First-principles data

| formula | symmetry | system | theory | result | measured |
|---|---|---|---|---|---|
| Pb2HfO4 | Aea2 | - | r2SCAN+rVV10 | magnetic moment 0.00 μ_B/atom | - |
| Ag2La2MgTe5 | R3m | - | r2SCAN+rVV10 | magnetic moment 0.00 μ_B/atom | - |
| U2ZrB2N3 | Cmmm | - | r2SCAN | cell volume per atom 11.8 A^3/atom | - |
| RbLaBe4P4 | P4/mmm | no spin | r2SCAN | calculated density 3.61 g/cc; atomization energy per atom 4.08 eV atom⁻¹; total density of states (TDOS) at E_F 0.136 per eV per atom | - |
| NaTl2VSe4 | I-42m | - | r2SCAN+rVV10 | cell volume per atom 27.3 A^3/atom | - |
| Cs6PtSeI2 | P4mm | - | r2SCAN | electronic contribution to the dielectric constant from r2SCAN 3.68 | - |
| ThAgIn | P63mc | - | PBE | magnetic moment 0.00 μ_B/atom | - |
| Ba2ZnSb2 | Ibam | - | r2SCAN | calculated density 5.36 g/cc; energy relative to competing phases -64 meV/atom; atomization energy per atom 3.21 eV atom⁻¹ | - |
| CsFePdF6 | Imma | - | r2SCAN | calculated density 4.50 g/cc; energy relative to competing phases -6 meV/atom; atomization energy per atom 4.00 eV atom⁻¹ | CsFePdF6 (cubic, Fd-3m): density 4.51 g/cm³ (X-ray) |
| Eu3SnI2 | P-3m1 | - | r2SCAN+U, with Eu²⁺ and U = 5 eV | r2SCAN+U energy of the lowest unoccupied 4f state 7.5 eV; uppermost filled 4f level position calculated with r2SCAN + Hubbard U -2.0 eV | - |
| ordered Rb0.5Na0.5N3 | C2/m | - | r2SCAN | cell volume per atom 18.1 A^3/atom | - |
| Ti4Si2O11 | P-1 | - | r2SCAN | magnetic moment 0.12 μ_B/atom | - |